First-principles data

According to GGA-PBEsol, O on C's site in C in Fd-3m (charge +2) (remark: from a small supercell, whose images affect the defect strongly) has an on-site force constant of O (in any direction) of 16.5 eV/Å².